Computed values

cubic BaSnO<sub>3</sub>(100) covered by tetragonal Cu<sub>2</sub>ZnGeSe<sub>4</sub>(001) was studied in r2SCAN+rVV10, where its work of separation equals 0.854 J m⁻², its shortest distance across the interface equals 1.95 Å and its interfacial dipole energy equals -0.321 eV. fcc Pt(100) deposited on trigonal Sm<sub>2</sub>O<sub>2</sub>Se(01-11) was studied in r2SCAN+rVV10 with HSE06 band edges (remark: this method failed a lab check: a barrier's change between two metals on one substrate; 4f levels left out), where its φ<sub>Bn</sub> equals 2.00 eV and its φ<sub>Bp</sub> equals 0.969 eV.